formula, system, method, remark, result
hydrogen-terminated silicon (110) with one Si-H bond per top-layer atom, "etch step (*Si)(*SiH)2SiBr + HBr(g) → (*SiH)2SiBr2 + *SiH (HBr breaking the Si-Si back bond), 1.25 nm² cell", transition-state theory on RPBE//r2SCAN+rVV10, r2SCAN+rVV10 missed its lab check on barriers, log10 of the elementary-step rate per free surface site in s⁻¹ from the gas at p = 1 Torr and T = 25 °C -38.8; log10 of the elementary-step rate per free surface site in s⁻¹ from the gas at p = 1 Torr and T = 250 °C -20.7; log10 of the elementary-step rate per free surface site in s⁻¹ from the gas at p = 1 Torr and T = 600 °C -11.0
H-terminated 4H-SiC(0001) (one H per surface Si atom), "etch step (*C)Si(OH)3 + H2O(g) → *CH + Si(OH)4(g) (H2O breaking the last Si-C back bond; once the site has reacted with 2 H2O), 0.98 nm² cell", transition-state theory on HSE06-D3(BJ)//r2SCAN+rVV10 with a ωB97M-V cluster correction, r2SCAN+rVV10 missed its lab check on barriers; on the hexagonally stacked one of this polytype's two terraces, "log10 of the elementary-step rate per free surface site in s⁻¹ from the gas at p = 1 Torr and T = 25 °C -18.1; log10 of the elementary-step rate per free surface site in s⁻¹ from the gas at p = 1 Torr and T = 250 °C -9.4; log10 of the elementary-step rate per free surface site in s⁻¹ from the gas at p = 1 Torr and T = 600 °C -4.7; log10 k (k in s⁻¹, reaction from the adsorbed state, 25 °C) -15.5; log10 k (k in s⁻¹, reaction from the adsorbed state, 250 °C) -3.5; log10 k (k in s⁻¹, reaction from the adsorbed state, 600 °C) 2.8"
H-covered Ge(001)-2×1, "reaction SnCl4(g) + H* → SnCl3* + HCl(g) (exchange with a surface group; the two bonds swap partners) at a surface Sn atom next to Ge, 2.56 nm² cell", transition-state theory on r2SCAN+rVV10, not checked against measurements, "common logarithm of the barrier-crossing frequency per free site, in s⁻¹, from the gas at 1 Torr and 300 °C -4.2; common logarithm of the barrier-crossing frequency per free site, in s⁻¹, from the gas at 1 Torr and 400 °C -3.2; common logarithm of the barrier-crossing frequency per free site, in s⁻¹, from the gas at 1 Torr and 500 °C -2.4; log10 of the surface reaction rate constant in s⁻¹, starting from the adsorbed state, at 300 °C 3.8; log10 of the surface reaction rate constant in s⁻¹, starting from the adsorbed state, at 400 °C 5.2; log10 of the surface reaction rate constant in s⁻¹, starting from the adsorbed state, at 500 °C 6.3"
"hydroxylated wurtzite ZnO(0001), with 5.6 bridging OH per nm²", "reaction O-Sn(OMe)3* + H2O → O-Sn(OH)(OMe)2* + MeOH (co-reactant's ligand exchange; following O-H* + Sn(OMe)4 → O-Sn(OMe)3* + MeOH; the grafted Sn is bonded to one O and one OH of the surface), 1.08 nm² cell", transition-state theory on HSE06-D3(BJ)//r2SCAN+rVV10, r2SCAN+rVV10 missed its lab check on barriers; a higher saddle may lie on the way; the barrier may be largely the molecule's release from another site; the polar slab has an unscreened field; the products lie above the transition state, "common logarithm of the barrier-crossing frequency per free site, in s⁻¹, from the gas at 1 Torr and 300 °C 4.7; common logarithm of the barrier-crossing frequency per free site, in s⁻¹, from the gas at 1 Torr and 400 °C 4.3; log10 of the surface reaction rate constant in s⁻¹, starting from the adsorbed state, at 100 °C 2.4; log10 of the surface reaction rate constant in s⁻¹, starting from the adsorbed state, at 200 °C 4.9; log10 of the surface reaction rate constant in s⁻¹, starting from the adsorbed state, at 300 °C 6.5; log10 of the surface reaction rate constant in s⁻¹, starting from the adsorbed state, at 400 °C 7.6"
hydroxylated rutile-SnO2(110) carrying 4.7 terminal OH nm⁻² and 4.7 bridging OH nm⁻², "reaction OH* + NH3 → NH2* + H2O (surface group's replacement), 1.29 nm² cell", transition-state theory on RPBE//r2SCAN+rVV10, not checked against measurements; sensitive to the slab's thickness, "common logarithm of the barrier-crossing frequency per free site, in s⁻¹, from the gas at 1 Torr and 100 °C -28.6; common logarithm of the barrier-crossing frequency per free site, in s⁻¹, from the gas at 1 Torr and 200 °C -22.1; common logarithm of the barrier-crossing frequency per free site, in s⁻¹, from the gas at 1 Torr and 300 °C -17.9; common logarithm of the barrier-crossing frequency per free site, in s⁻¹, from the gas at 1 Torr and 400 °C -15.0; log10 of the surface reaction rate constant in s⁻¹, starting from the adsorbed state, at 100 °C -19.9"
a-Al2O3 with 7.2 F/nm², "ligand transfer F* + Zn(CH3)2 → CH3* + ZnF(CH3), which hands CH3 to a top Al atom (originally bonded to 2 O and 2 F), 1.11 nm² cell", transition-state theory on RPBE//r2SCAN+rVV10, "r2SCAN+rVV10 missed its lab check on barriers; one patch of a glass that a learned potential made; the surface is metastable, as it has a lower form", "log10 of the gas-surface reaction rate per open site in s⁻¹ at 1 Torr and 150 °C, gas phase as the initial state -8.1; log10 of the gas-surface reaction rate per open site in s⁻¹ at 1 Torr and 250 °C, gas phase as the initial state -6.3; log10 of the gas-surface reaction rate per open site in s⁻¹ at 1 Torr and 350 °C, gas phase as the initial state -5.1"
"GaN (11-20) surface, otherwise clean", "reaction NH3(g) + C2H5* → NH2* + C2H6(g) (exchange with a surface group; the molecule's H atom bonds to the surface group's C atom, and the rest of the molecule stays on the surface) at a surface Ga atom, a neighbouring N bears H, 1.14 nm² cell", transition-state theory on ωB97M-V//r2SCAN+rVV10, not checked against measurements; the barrier may be largely the molecule's release from another site; the products lie above the transition state, "common logarithm of the barrier-crossing frequency per free site, in s⁻¹, from the gas at 1 Torr and 700 °C 0.9; common logarithm of the barrier-crossing frequency per free site, in s⁻¹, from the gas at 1 Torr and 900 °C 1.2; common logarithm of the barrier-crossing frequency per free site, in s⁻¹, from the gas at 1 Torr and 1100 °C 1.5; log10 of the surface reaction rate constant in s⁻¹, starting from the adsorbed state, at 700 °C 2.7"
low-cristobalite SiO2(101) carrying 4.9 single (Q³) SiOH groups per 100 Å², "reaction O-BCl2* + H2O2 → O-BCl(OOH)* + HCl (co-reactant's ligand exchange; following O-H* + BCl3 → O-BCl2* + HCl; the grafted B is bonded to one O of the surface), 1.63 nm² cell", transition-state theory on r2SCAN+rVV10, this method missed its lab check on barriers; the products lie above the transition state, common logarithm of the reaction rate in s⁻¹ per open site under 1 Torr of reactant gas at 400 °C 4.2; base-10 logarithm of the forward reaction rate constant (s⁻¹) from the adsorbed complex at 100 °C 9.5; base-10 logarithm of the forward reaction rate constant (s⁻¹) from the adsorbed complex at 200 °C 10.1; base-10 logarithm of the forward reaction rate constant (s⁻¹) from the adsorbed complex at 300 °C 10.5; base-10 logarithm of the forward reaction rate constant (s⁻¹) from the adsorbed complex at 400 °C 10.7
bare NiO(100), "etch step CCl4(g) → CCl3 (on 2 Ni) + Cl (on 1 Ni), where the CCl3 is held only through its Cl, with no bond from its C to the surface (CCl4 breaking its C-Cl bond), 1.38 nm² cell", transition-state theory on r2SCAN+rVV10, not checked against measurements; a spin crossing wasn't calculated; no Hubbard U, "log10 of the gas-surface reaction rate per open site in s⁻¹ at 1 Torr and 250 °C, gas phase as the initial state 4.1; log10 of the gas-surface reaction rate per open site in s⁻¹ at 1 Torr and 600 °C, gas phase as the initial state 3.6; log10 of the surface reaction rate constant in s⁻¹ at 25 °C, from the adsorbed state 3.4; log10 of the surface reaction rate constant in s⁻¹ at 250 °C, from the adsorbed state 7.7; log10 of the surface reaction rate constant in s⁻¹ at 600 °C, from the adsorbed state 10.1"
β-Si3N4(0001) surface with 6.0 Si-H and 6.0 NH groups per nm², "etch step (*N)2(*NH)SiH + HF(g) → (*N)(*NH)SiHF + *NH (HF breaking the Si-N back bond (to *N)), 1.50 nm² cell", transition-state theory on HSE06-D3(BJ)//r2SCAN+rVV10 with a ωB97M-V cluster correction, r2SCAN+rVV10 missed its lab check on barriers, "log10 of the elementary-step rate per free surface site in s⁻¹ from the gas at p = 1 Torr and T = 25 °C -8.0; log10 of the elementary-step rate per free surface site in s⁻¹ from the gas at p = 1 Torr and T = 250 °C -3.7; log10 of the elementary-step rate per free surface site in s⁻¹ from the gas at p = 1 Torr and T = 600 °C -1.4; log10 k (k in s⁻¹, reaction from the adsorbed state, 25 °C) -5.0; log10 k (k in s⁻¹, reaction from the adsorbed state, 250 °C) 2.2; log10 k (k in s⁻¹, reaction from the adsorbed state, 600 °C) 6.0"
H-terminated Si0.5Ge0.5(100)-(2×1) with one H per dimer atom, "etch step (*Ge)(*Si)(*SiH)GeH + HF(g) → (*Si)(*SiH)GeHF + *GeH (HF breaking the Ge-Ge back bond), at the Ge that starts bonded to H at 1.54, Si at 2.40, Si at 2.46 and Ge at 2.44 Å, whose 2.44 Å bond breaks, 1.22 nm² cell", transition-state theory on HSE06-D3(BJ)//r2SCAN+rVV10 with a ωB97M-V cluster correction, r2SCAN+rVV10 missed its lab check on barriers; one random arrangement of the alloy, "log10 of the elementary-step rate per free surface site in s⁻¹ from the gas at p = 1 Torr and T = 25 °C -25.3; log10 of the elementary-step rate per free surface site in s⁻¹ from the gas at p = 1 Torr and T = 250 °C -13.1; log10 of the elementary-step rate per free surface site in s⁻¹ from the gas at p = 1 Torr and T = 600 °C -6.5; log10 k (k in s⁻¹, reaction from the adsorbed state, 25 °C) -19.1; log10 k (k in s⁻¹, reaction from the adsorbed state, 250 °C) -5.8"
clean InAs(110), "reaction H2S → SH* + H* (dissociative adsorption), 1.57 nm² cell", transition-state theory on ωB97M-V//r2SCAN+rVV10, r2SCAN+rVV10 missed its lab check on barriers, "common logarithm of the barrier-crossing frequency per free site, in s⁻¹, from the gas at 1 Torr and 100 °C -1.6; common logarithm of the barrier-crossing frequency per free site, in s⁻¹, from the gas at 1 Torr and 200 °C -0.9; common logarithm of the barrier-crossing frequency per free site, in s⁻¹, from the gas at 1 Torr and 300 °C -0.4; common logarithm of the barrier-crossing frequency per free site, in s⁻¹, from the gas at 1 Torr and 400 °C 0.0; log10 of the surface reaction rate constant in s⁻¹, starting from the adsorbed state, at 100 °C -0.1; log10 of the surface reaction rate constant in s⁻¹, starting from the adsorbed state, at 200 °C 2.5"